First-principles data

a rearranged form of bare monoclinic HfO2(001), after replacing 8.5 O per nm² by S, 1.05 nm² cell | r2SCAN+rVV10 (remark: a rebuilt layer, which a real surface needn't reach) | number of severed backbonds in the slab cell: 1
gaseous IrCp, name: (cyclopentadienyl)iridium | ωB97M-V//ωB97X-D3(BJ) | Ir 5d weight in the hole orbital created by vertical ionization: 50 % | C 2p weight in the hole orbital created by vertical ionization: 45 % | fraction of the vertically ionized orbital outside the occupied free-atom shells: 5 % | hole-orbital RMS radius (vertical ionisation): 1.8 Å
reactant complex of the gas-phase abstraction Rh(Me-amd)(CO)2 + H → Rh(CH3NC(CH2)NCH3)(CO)2 + H2, doublet; Me-amd: N,N'-dimethylacetamidinate | PW6B95-D3(BJ)//ωB97X-D3(BJ) (remark: not checked against measurements) | enthalpy at 298 K with respect to the infinitely separated reactants: -103.7 kJ/mol
clean Ru(0001) surface, reaction Hf(NO3)4 → HfN4O12* (with its ring open) at a full inhibitor layer of aniline (bound by aniline → C6H6N* + ½ H2; 1.9 per nm²), less one molecule per cell,, A = 1.57 nm² per cell | r2SCAN+rVV10 (remark: not checked against measurements; other bonds change too) | energy of the adsorbed products relative to the separated reactants: -7.53 eV
gas-phase dissociative ionization e⁻ + ZnCpEt → ZnEt + Cp⁺ + 2 e⁻ | B2GP-PLYP-D3(BJ)//ωB97X-D3(BJ) (remark: not checked against measurements) | E$_{th}$ (thermochemical, 0 K): 11.24 eV
Si0.5Ge0.5(100)-(2×1), with one H on each dimer atom, reaction Si-H* + Ge2H6 → Si-GeH2(GeH3)* + H2, 1.22 nm² cell, gas at 10 Pa | transition-state theory on optB88-vdW//r2SCAN+rVV10 (remark: r2SCAN+rVV10 missed its lab check on sticking probabilities; one random arrangement of the alloy; with estimated vibrations) | common logarithm of the forward reaction rate coefficient (per second, from the adsorbed state) at 250 °C: -6.2
amorphous In-Zn oxide (In:Zn = 1:1), In atom (bonded to 5 O; to 6 O without the defect; 2.29 Å from the defect) at an O vacancy (charge +2; the missing O was bonded to 4 In; nearest metals In at 2.3 Å, In at 2.3 Å, In at 2.3 Å, In at 2.5 Å and In at 3.3 Å) | r2SCAN meta-GGA (remark: such values missed their lab check, which had only other elements; a learned potential made the glass; the structure isn't a minimum in HSE06; includes a lasting rearrangement of the glass) | ¹¹⁵In NMR quadrupolar coupling parameter C_Q: 283 MHz | quadrupolar asymmetry parameter η$_{Q}$: 0.76
the transition state of the gas-phase silylation Rh(CH2CHCH2)(CO)2 + SiH4 → Rh(SiH3)(CO)2 + CH3CHCH2, singlet path, step 1 of 2 | ωB97X-D3(BJ) | r(H–C) for the bond made in the reaction: 2.86 Å | Mayer bond order of the new H–C bond made by the reaction: 0.00